Calculated properties

rhombohedral LaAlO3 (R-3c), Fe on Al's site, in its lowest form at each charge by DD-r2SCAN (remark: rough, as the host's stress is far from linear; the spin is unsure; not checked against measurements) => pressure dependence of the (+1/0) level above EV, d(ET − EV)/dP 42 meV/GPa, rate of change with pressure of EC − ET for the (+1/0) level -50 meV/GPa
zincblende zinc(II) sulfide (F4̄3m, No. 216), substitutional sodium impurity at the zinc site paired with a vacancy on the zinc sublattice (Na(Zn)–V(Zn)), charge-state-specific ground-state geometry by HSE06 (remark: the pair may not be bound; an unsure charge correction; not checked against measurements) => pressure dependence of the (-1/-3) level above EV, d(ET − EV)/dP 6 meV/GPa, rate of change with pressure of EC − ET for the (-1/-3) level 57 meV/GPa